First-principles data

Formula; Symmetry; System; Method; Remark; Density of states within about 0.2 eV of the Fermi level [states/eV per atom]
Ge1 Ti1 W1; No. 189; at 6 GPa; r²SCAN; -; 0.762
ordered Ge0.125Si0.875; No. 146; -1.5% biaxial strain in the (0001) plane; GGA-PBE; doubtful; 0.114